r²SCAN+rVV10 run on (101) surface of α-cristobalite SiO₂ with 4.9 Q³ silanols per nm², reaction O-Zr(NEtMe)3* + H → O-Zr(NEtMe)2(NMeCHMe)* + H2 (hydrogen abstraction by a radical; following O-H* + Zr(NEtMe)4 → O-Zr(NEtMe)3* + HNEtMe; the grafted Zr is bonded to one O and one OH of the surface), simulation cell of area 1.63 nm² (remark: the saddle may be that of another motion; so low a frequency is only rough) finished: lower limit on νi of the TS imaginary mode = 116 cm⁻¹